Computed values

Crystal & System & Method & Remark & Result \\
\hline
surface reaction SiF$_4$_ads → SiF$_3$_ads + F_ads on single-crystal Ir(111) & - & harmonic transition-state theory on RPBE//rev-vdW-DF2 & the reactant is unbound in this method, so this means little & log₁₀ of the forward rate constant k$_f$ (s⁻¹) at 200 °C -2.7; log₁₀ of the forward rate constant k$_f$ (s⁻¹) at 300 °C -0.2; log₁₀ of the forward rate constant k$_f$ (s⁻¹) at 400 °C 1.6 \\
reaction Ti(N(CH3)2)3Cp(NH)* → Ti(N(CH3)2)2Cp(NH)* + N(CH3)2* on N/Ti-terminated TiN(100) & - & harmonic transition-state theory on rev-vdW-DF2 & this method missed its lab check on barriers & log₁₀ of the forward rate constant k$_f$ (s⁻¹) at 200 °C 12.6; log₁₀ of the forward rate constant k$_f$ (s⁻¹) at 300 °C 12.6; log₁₀ of the forward rate constant k$_f$ (s⁻¹) at 400 °C 12.6; log10 k$_b$ (s⁻¹ per site, unit coverages) at 300 °C -1.6 \\
the reaction CH3C(O)CHCCH2* → CH3C(O)CHCCH* + H* on Mo(321) & - & harmonic transition-state theory on r2SCAN+rVV10//rev-vdW-DF2 & the same calculation in rev-vdW-DF2 missed its lab check on barriers & log₁₀ of the forward rate constant k$_f$ (s⁻¹) at 200 °C 10.2; log₁₀ of the forward rate constant k$_f$ (s⁻¹) at 300 °C 10.7; log₁₀ of the forward rate constant k$_f$ (s⁻¹) at 400 °C 11.1; log10 k$_b$ (s⁻¹ per site, unit coverages) at 300 °C 1.3; log10 of the reactive sticking probability at 300 °C 0.0 \\
reaction dmbd* + O* → CH3C(CH)C(CH2)CH3* + OH* on Ru(10-15) & dmbd: 2,3-dimethylbutadiene & harmonic transition-state theory on rev-vdW-DF2 & this method missed its lab check on barriers & lg(k$_f$/s⁻¹) at 200 °C, site-normalised, unit coverages -4.1; lg(k$_f$/s⁻¹) at 300 °C, site-normalised, unit coverages -1.2; lg(k$_f$/s⁻¹) at 400 °C, site-normalised, unit coverages 0.8; log10 k$_b$ (s⁻¹ per site, unit coverages) at 300 °C 2.5 \\
bond cleavage in adsorbed SiH$_3$F yielding SiH$_2$F* + H* on the Mo/Si termination of tetragonal MoSi$_2$(110) & - & harmonic transition-state theory on rev-vdW-DF2 & this method missed its lab check on barriers; it probably has a faster way to split & log₁₀ of the forward rate constant k$_f$ (s⁻¹) at 200 °C 12.8; log₁₀ of the forward rate constant k$_f$ (s⁻¹) at 300 °C 12.8; log₁₀ of the forward rate constant k$_f$ (s⁻¹) at 400 °C 12.8; log10 k$_b$ (s⁻¹ per site, unit coverages) at 300 °C 12.2; log10 of the reactive sticking probability at 300 °C 0.0 \\
the reaction CH3CH(CH2)NCHCNC(CH2)CH3* → CH3C(CH2)NCCHN* + CH3CHCH2* on Ni-terminated δ-Ni2Si(100) (axes b < a < c) & - & harmonic transition-state theory on optB88-vdW//rev-vdW-DF2 & the same calculation in rev-vdW-DF2 missed its lab check on barriers & log₁₀ of the forward rate constant k$_f$ (s⁻¹) at 200 °C 3.1; log₁₀ of the forward rate constant k$_f$ (s⁻¹) at 300 °C 5.1; log₁₀ of the forward rate constant k$_f$ (s⁻¹) at 400 °C 6.5; log10 k$_b$ (s⁻¹ per site, unit coverages) at 300 °C -0.8 \\
surface reaction CH$_3$CH(C)NCHCNC(CH$_2$)CH$_2$_ads → CH$_3$CH(C)NCHCNC(CH)CH$_2$_ads + H_ads on single-crystal Ni(111) & - & harmonic transition-state theory on RPBE//rev-vdW-DF2 & - & log₁₀ of the forward rate constant k$_f$ (s⁻¹) at 200 °C 1.3; log₁₀ of the forward rate constant k$_f$ (s⁻¹) at 300 °C 3.5; log₁₀ of the forward rate constant k$_f$ (s⁻¹) at 400 °C 5.0; log10 k$_b$ (s⁻¹ per site, unit coverages) at 300 °C 6.7 \\
surface decomposition of CH$_3$CHCH$_2$* to CH$_3$CHCH* + H* on the Al termination of RuAl(100) & - & harmonic transition-state theory on optB88-vdW//rev-vdW-DF2 & the same calculation in rev-vdW-DF2 missed its lab check on barriers & log₁₀ of the forward rate constant k$_f$ (s⁻¹) at 200 °C 0.8; log₁₀ of the forward rate constant k$_f$ (s⁻¹) at 300 °C 2.9; log₁₀ of the forward rate constant k$_f$ (s⁻¹) at 400 °C 4.4; log10 k$_b$ (s⁻¹ per site, unit coverages) at 300 °C 4.5; log10 of the reactive sticking probability at 300 °C -6.1 \\